Simulation summary

formula & case & method & remark & TS Mo···Cl distance (bond cleavage) [Å] & magnitude of the imaginary frequency at the transition state in the rigid-slab approximation [cm-1] & net charge on the adsorbate at the saddle point (Bader partitioning) [e] & zero-point energy contribution to the forward activation barrier [eV] \\
\hline
transfer of one chlorine atom from adsorbed Mo(NH$_3$)Cl to the Mo/N-terminated β-Mo$_2$N(001) surface to leave adsorbed Mo(NH$_3$) & - & rev-vdW-DF2 & - & 3.24 & 45 & -0.33 & -0.01 \\
loss of one Cl atom from adsorbed MoCl$_4$ to the Mo(110) surface, leaving MoCl$_3$* and Cl*, at a silicon precoverage of 10.7 atoms per nm² & surface cell area 1.12 nm² & rev-vdW-DF2 & - & 3.05 & 29 & -0.87 & -0.01 \\
splitting of chemisorbed MoOCl$_3$ into adsorbed MoOCl$_2$ and a chlorine adatom on Si-terminated MoSi$_2$(112) with the tetragonal structure & - & rev-vdW-DF2 & it probably has a faster way to split & 3.07 & 53 & -2.29 & -0.01 \\